DFT-LDA gives WSe3 (Pm-3m) (remark: doubtful: it includes the strain energy of another functional's geometry) a structural energy difference relative to the P4/ncc form of 295.6 meV atom⁻¹.
GGA-PBE predicts that tungsten trisulfide (WS$_3$) (Pm$\bar{3}$m, no. 221) (remark: doubtful: it includes the strain energy of another functional's geometry) has a structural energy difference relative to the P4/ncc form of 283.4 meV atom⁻¹.